First-principles data

1. Ga3AlN4 in Amm2, +3% uniaxial strain along [001]: DD-PBE0 calculated energy gap 3.48 eV; vs measured: Al0.25Ga0.75N (alloy, amorphous): optical gap 4.1 eV (film, from transmission cutoff near 300 nm, UV-visible transmission)
2. CaIr2SiGe in I4mm, +2% biaxial strain in the (100) plane, other dimensions held: PET-OMat-S (machine-learned potential) elastic strain energy 11.55 meV per atom, average in-plane stress (tensile positive) 4.988 GPa
3. SrTe in P6_3/mmc: HSE06 hybrid DFT (remark: without LO-TO splitting) highest Γ-point phonon frequency 165 cm^-1
4. GaNbO4 in C2/m, +1.5% biaxial strain in the (001) plane: r2SCAN meta-GGA min. optical phonon freq. at Γ (imag. as negative) 99.02 cm^-1, mean high-frequency relative permittivity 4.245, zero-frequency electronic refractive index (directional average) 2.060
5. Ti2SiO in R3m: N12 formation energy -1.52 eV atom⁻¹
6. Bi2Sn2O7 in C2/m, at 12 GPa: DSH calculated energy gap 3.17 eV; vs measured: Bi2Sn2O7 (phase not stated) at ambient pressure: optical gap 2.79 eV (powder, direct-transition Tauc plot, UV-vis diffuse reflectance)
7. Rb2AgInF6 in Fm-3m: HSE06 hybrid DFT min. optical phonon freq. at Γ (imag. as negative) -65.42 cm^-1
8. CaScTeSe in R3m: HSE06 hybrid DFT DOS near E_F (about ±0.2 eV) 0.430 states/eV per atom, average Fermi velocity 5.108 10⁵ m/s
9. SnGe4S2Te3 in Cm: optB86b-vdW harmonic mean of the directional hole effective masses 0.123 m₀
10. MgRh2Al in P4/mmm: r2SCAN meta-GGA DOS near E_F (about ±0.2 eV) 0.277 states/eV per atom, average Fermi velocity 7.780 10⁵ m/s, direction-averaged Drude plasma frequency 6.107 eV, intraband plasma energy for polarisation parallel to the basal plane 6.228 eV, Drude ħω_p (c-axis component) 5.857 eV, ρ × λ (directional average) 11.62 10⁻¹⁶ Ω m²
11. Mg3ZnO4 in Pm: DFT (PBEsol) static ε_r 6.8
12. K2PdH6 in Fm-3m, on the lattice of Rb2PdH6: DFT (PBEsol) static ε_r 7.6